Simulation summary

Q: What does DFT (PBEsol) give for molybdenum rhenium silicide (MoRe4Si3) (space group No. 140)?
A: The total magnetic moment per atom is 0.00 μB/atom.

Q: What does r2SCAN meta-GGA give for scandium tungsten ruthenium nitride (Sc15W8Ru24N12) (space group No. 147) (remark: the magnetic order is undecided)?
A: The total magnetic moment per atom is 0.00 μB/atom.

Task: estimate the r2SCAN meta-GGA result for LaBi2 (space group Cmce).
Answer: total magnetic moment per atom 0.00 μB/atom

Task: estimate the r2SCAN meta-GGA result for rubidium sodium bismuth fluoride (Rb2NaBiF6) (space group No. 14).
Answer: total magnetic moment per atom 0.00 μB/atom